Simulation summary

Q: What does r²SCAN+rVV10 give for tricarbonyl(1,3-cyclohexadiene)ruthenium adsorbed on α-cristobalite SiO2(101) with 2.4 OSiMe3 and 2.4 OH per nm² (coverage 0.61 per nm², intact) (remark: distant slab atoms move, so it may depend on the cell's size; one of several forms of this termination)?
A: The distortion energy of the surface on adsorption is 0.03 eV, the molecular deformation energy on adsorption is 0.01 eV, the adsorbate-surface interaction energy relative to the deformed fragments is -0.60 eV and the nonlocal vdW term of the adsorption energy is -0.44 eV.